Calculated properties

Task: estimate the r²SCAN ΔSCF on r²SCAN+rVV10 geometries result for a surface Si atom (bonded to H and 2 Si; level with the adsorbate-free surface's top heavy atom) beside adsorbed atomic Cl on Si(100)-(2×1) with the dangling bond of every dimer atom saturated by one H (coverage 0.85 per nm²) (remark: its lab check passed, but had no case like this; a bond of the surface opens).
Answer: Si 2p3/2 core-level binding energy (CLBE, from the surface's pre-adsorption vacuum level, aligned to one measured peak) 104.05 eV, Si 2p3/2 BE shift from the substrate signal 0.20 eV, initial-state component of the Si 2p3/2 binding energy shift with respect to the substrate line 0.00 eV and final-state component of the Si 2p3/2 CLS (referenced to the substrate line) 0.20 eV

Task: estimate the r²SCAN ΔSCF on r²SCAN+rVV10 geometries result for a surface Si atom (bonded to Si and 4 Ti, and to 2 C and Co of the adsorbate; level with the adsorbate-free surface's top heavy atom) beside intact adsorbed dicobalt hexacarbonyl tert-butylacetylene on bare C54-phase TiSi2(001) (coverage 0.64 per nm²) (remark: its lab check passed, but had no case like this; the thin slab distorts; the surface is metastable, as it has a lower form; partly dissociated, with a bond stretched by over 18%).
Answer: Si 2p3/2 core-level binding energy (CLBE, Fermi-level reference, aligned to one measured peak) 99.67 eV, Si 2p3/2 BE shift from the substrate signal 0.70 eV, initial-state component of the Si 2p3/2 binding energy shift with respect to the substrate line 0.59 eV and final-state component of the Si 2p3/2 CLS (referenced to the substrate line) 0.11 eV

Q: What does RPBE ΔSCF on r²SCAN+rVV10 geometries give for a Si atom (in SiH; bonded to H, and to 4 Ta of the surface) of reacted SiH4 (split into SiH (on Ta) and 3 × H (on Ta)) on pristine Ta(110) (coverage 0.81 per nm²) (remark: its lab check passed, but had no case like this; other products may be lower)?
A: The Si 2p3/2 core-level binding energy (CLBE, Fermi-level reference, aligned to one measured peak) is 98.36 eV.

Task: estimate the PBEsol ΔSCF on r²SCAN+rVV10 geometries result for a surface Si atom (bonded to 4 Ni and Si, and to N of the adsorbate; 0.1 Å above the adsorbate-free surface's top heavy atom; one of 2 alike) beside intact adsorbed Zr(NMe2)4 on bare (010) surface of NiSi (space group Pnma, b < a and b < c) (coverage 0.44 per nm²) (remark: its lab check passed, but had no case like this; the thin slab distorts; the surface is metastable, as it has a lower form; partly dissociated, with a bond stretched by over 18%).
Answer: Si 2p3/2 core-level binding energy (CLBE, Fermi-level reference, aligned to one measured peak) 99.83 eV and Si 2p3/2 BE shift from the substrate signal 0.06 eV

Task: estimate the r²SCAN ΔSCF on r²SCAN+rVV10 geometries result for a surface Si atom (bonded to H, O and 2 C, and to B of the adsorbate; 1.5 Å below the adsorbate-free surface's top heavy atom) beside reacted BH3 (turned into CH6B (with CH3 from the slab, on Si)) on α-cristobalite SiO2(101) with 2.4 OSiMe3 and 2.4 OH per nm² (coverage 0.61 per nm²) (remark: its lab check passed, but had no case like this; one of several forms of this termination; other products may be lower).
Answer: Si 2p3/2 core-level binding energy (CLBE, from the surface's pre-adsorption vacuum level, aligned to one measured peak) 106.84 eV, Si 2p3/2 BE shift from the substrate signal -1.01 eV, initial-state component of the Si 2p3/2 binding energy shift with respect to the substrate line -0.55 eV and final-state component of the Si 2p3/2 CLS (referenced to the substrate line) -0.46 eV

Q: What does RPBE ΔSCF on r²SCAN+rVV10 geometries give for a Si atom (bonded to 2 F, and to N of the surface) of intact adsorbed SiF2 on bare TiN(100) (coverage 0.86 per nm²) (remark: its lab check passed, but had no case like this)?
A: The Si 2p3/2 core-level binding energy (CLBE, Fermi-level reference, aligned to one measured peak) is 101.34 eV.

Q: What does HSE06 ΔSCF on r²SCAN+rVV10 geometries give for a surface Si atom (bonded to 3 N, and to C of the adsorbate; 0.2 Å below the adsorbate-free surface's top heavy atom) beside reacted dicobalt hexacarbonyl tert-butylacetylene (split into C12H9Co2O6 (on N and Si) and H (on N)) on clean (0001) surface of β-Si3N4 (coverage 0.67 per nm²) (remark: its lab check passed, but had no case like this; the surface is metastable, as it has a lower form; other products may be lower)?
A: The Si 2p3/2 core-level binding energy (CLBE, from the surface's pre-adsorption vacuum level, aligned to one measured peak) is 107.27 eV and the Si 2p3/2 BE shift from the substrate signal is 0.46 eV.

Task: estimate the PBEsol ΔSCF on r²SCAN+rVV10 geometries result for a surface Si atom (bonded to 4 Co and 3 Si, and to Hf of the adsorbate; 1.5 Å below the adsorbate-free surface's top heavy atom) beside reacted HfI4 (split into HfI3 (on Co and Si) and I (on Co and Si)) on uncovered (111) face of CoSi2 with a terminal silicon–cobalt–silicon trilayer (coverage 0.91 per nm²) (remark: its lab check passed, but had no case like this; other products may be lower).
Answer: Si 2p3/2 core-level binding energy (CLBE, Fermi-level reference, aligned to one measured peak) 99.50 eV and Si 2p3/2 BE shift from the substrate signal -0.08 eV

Q: What does r²SCAN ΔSCF on r²SCAN+rVV10 geometries give for a surface Si atom (bonded to Si and 2 Ge, and to F of the adsorbate; 0.5 Å below the adsorbate-free surface's top heavy atom; one of 2 alike) beside reacted WF6 (split into F5W (on Ge and Si) and F (on Si)) on adsorbate-free (100) surface of Si0.5Ge0.5 with p(2×2)-ordered tilted dimers (coverage 0.82 per nm²) (remark: its lab check passed, but had no case like this; one random arrangement of the alloy; other products may be lower; less sure, as electrons probably drifted into a level that the hole pulls down)?
A: The Si 2p3/2 core-level binding energy (CLBE, from the surface's pre-adsorption vacuum level, aligned to one measured peak) is 105.24 eV, the Si 2p3/2 BE shift from the substrate signal is 1.03 eV and the final-state component of the Si 2p3/2 CLS (referenced to the substrate line) is 0.35 eV.

Q: What does r²SCAN ΔSCF on r²SCAN+rVV10 geometries give for a Si atom (in Cl5Si2; bonded to 3 Cl and Si) of the adsorbed product of the step O-H* + Si2Cl6 → O-Si(SiCl3)Cl2* + HCl (SiCl3 = trichlorosilyl) on amorphous Al2O3 with a surface OH density of 7.2 nm⁻² (coverage 0.90 per nm²) (remark: its lab check passed, but had no case like this; one small patch, and a learned potential made the glass; the surface is metastable, as it has a lower form; the product may have lower forms)?
A: The Si 2p3/2 core-level binding energy (CLBE, from the surface's pre-adsorption vacuum level, aligned to one measured peak) is 107.98 eV.

Task: estimate the PBEsol ΔSCF on r²SCAN+rVV10 geometries result for a Si atom (bonded to 2 C and Cl, and to O of the surface) of intact adsorbed SiMe2Cl2 on hydroxylated monoclinic HfO2(-111), with 2.3 terminal OH and 2.3 bridging OH per nm² (coverage 0.76 per nm²) (remark: its lab check passed, but had no case like this; partly dissociated, with a bond stretched by over 18%; at best metastable, as a reacted form is lower).
Answer: Si 2p3/2 core-level binding energy (CLBE, from the surface's pre-adsorption vacuum level, aligned to one measured peak) 107.04 eV

Task: estimate the r²SCAN ΔSCF on r²SCAN+rVV10 geometries result for a Si atom (in H2ISi; bonded to 2 H and I, and to O of the surface) of reacted SiH2I2 (split into H2ISi (on O) and I (on In)) on bare bixbyite In2O3(111) (coverage 0.56 per nm²) (remark: its lab check passed, but had no case like this; other products may be lower).
Answer: Si 2p3/2 core-level binding energy (CLBE, from the surface's pre-adsorption vacuum level, aligned to one measured peak) 107.44 eV

Task: estimate the RPBE ΔSCF on r²SCAN+rVV10 geometries result for a Si atom (in Cl2Si; bonded to 2 Cl, and to 3 Pt of the surface) of reacted Si2Cl6 (split into Cl3Si (on Pt), Cl2Si (on Pt) and Cl (on Pt)) on pristine Pt(111) (coverage 0.94 per nm²) (remark: its lab check passed, but had no case like this; other products may be lower).
Answer: Si 2p3/2 core-level binding energy (CLBE, Fermi-level reference, aligned to one measured peak) 100.69 eV

Task: estimate the PBEsol ΔSCF on r²SCAN+rVV10 geometries result for a Si atom (in C8H21N2Si; bonded to 2 H and 2 N, and to 2 W of the surface) of reacted SiH2(NEt2)2 (split into C8H21N2Si (on W) and H (on W)) on pristine W(110) (coverage 0.67 per nm²) (remark: its lab check passed, but had no case like this; other products may be lower).
Answer: Si 2p3/2 core-level binding energy (CLBE, Fermi-level reference, aligned to one measured peak) 100.66 eV

Q: What does RPBE ΔSCF on r²SCAN+rVV10 geometries give for a Si atom (in C8H20N2Si; bonded to 2 N, and to O and Ru of the surface) of reacted SiH2(NHtBu)2 (split into C8H20N2Si (on O and Ru) and 2 × H (on Ru)) on Ru(0001), with a quarter layer of O in hcp hollows (2×2) (coverage 0.57 per nm²) (remark: its lab check passed, but had no case like this; other products may be lower)?
A: The Si 2p3/2 core-level binding energy (CLBE, Fermi-level reference, aligned to one measured peak) is 100.53 eV.

Task: estimate the PBEsol ΔSCF on r²SCAN+rVV10 geometries result for a Si atom (bonded to 3 Rh of the surface) of intact adsorbed SiH2 on pristine Rh(111) (coverage 1.01 per nm²) (remark: its lab check passed, but had no case like this; partly dissociated, with a bond stretched by over 18%; at best metastable, as a reacted form is lower).
Answer: Si 2p3/2 core-level binding energy (CLBE, Fermi-level reference, aligned to one measured peak) 99.20 eV

Q: What does r²SCAN ΔSCF on r²SCAN+rVV10 geometries give for a Si atom (bonded to 2 H and 2 I, and to N of the surface) of intact adsorbed SiH2I2 on clean c-TaN(100) with a distorted structure (coverage 0.65 per nm²) (remark: its lab check passed, but had no case like this; the thin slab distorts; the surface is metastable, as it has a lower form; the slab is probably too thin, so it may be 0.4 eV off; at best metastable, as a reacted form is lower)?
A: The Si 2p3/2 core-level binding energy (CLBE, Fermi-level reference, aligned to one measured peak) is 101.84 eV.

Q: What does PBEsol ΔSCF on r²SCAN+rVV10 geometries give for a Si atom (in Cl5Si2; bonded to 3 Cl and Si) of the adsorbed product of the step O-H* + Si2Cl6 → O-Si(SiCl3)Cl2* + HCl (SiCl3 = trichlorosilyl) on hydroxylated rutile SnO2(110), with 4.7 terminal OH and 4.7 bridging OH per nm² (coverage 0.78 per nm²) (remark: its lab check passed, but had no case like this; the product may have lower forms)?
A: The Si 2p3/2 core-level binding energy (CLBE, from the surface's pre-adsorption vacuum level, aligned to one measured peak) is 107.74 eV.

Q: What does HSE06 ΔSCF on r²SCAN+rVV10 geometries give for a Si atom (in F3Si; bonded to 3 F, and to O of the surface) of reacted SiF4 (split into F3Si (on O and Ti) and F (on Ti)) on TiO2(101) (anatase, clean surface) (coverage 0.86 per nm²) (remark: its lab check passed, but had no case like this; other products may be lower)?
A: The Si 2p3/2 core-level binding energy (CLBE, from the surface's pre-adsorption vacuum level, aligned to one measured peak) is 109.60 eV.

Task: estimate the PBEsol ΔSCF on r²SCAN+rVV10 geometries result for a Si atom (in Cl3Si; bonded to 3 Cl, and to N of the surface) of reacted SiCl4 (split into Cl3Si (on Ga and N) and Cl (on Ga)) on bare GaN(10-10) surface (coverage 1.01 per nm²) (remark: its lab check passed, but had no case like this; other products may be lower).
Answer: Si 2p3/2 core-level binding energy (CLBE, from the surface's pre-adsorption vacuum level, aligned to one measured peak) 108.07 eV

Q: What does r²SCAN ΔSCF on r²SCAN+rVV10 geometries give for a Si atom (in C4H12NSi; bonded to N and 2 C, and to C of the surface) of reacted SiMe3(NMe2) (split into C4H12NSi (on C) and CH3 (on C)) on bare diamond(100), with symmetric dimers (2×1) (coverage 0.99 per nm²) (remark: its lab check passed, but had no case like this; other products may be lower)?
A: The Si 2p3/2 core-level binding energy (CLBE, from the surface's pre-adsorption vacuum level, aligned to one measured peak) is 106.39 eV.

Q: What does r²SCAN ΔSCF on r²SCAN+rVV10 geometries give for a surface Si atom (bonded to 3 C, and to O of the adsorbate; level with the adsorbate-free surface's top heavy atom) beside reacted MeOH (split into CH3O (on Si) and H (on C)) on 4H-SiC (11-20), clean (coverage 0.93 per nm²) (remark: other products may be lower)?
A: The Si 2p3/2 core-level binding energy (CLBE, from the surface's pre-adsorption vacuum level, aligned to one measured peak) is 105.36 eV, the Si 2p3/2 BE shift from the substrate signal is -0.18 eV, the initial-state component of the Si 2p3/2 binding energy shift with respect to the substrate line is -0.54 eV and the final-state component of the Si 2p3/2 CLS (referenced to the substrate line) is 0.36 eV.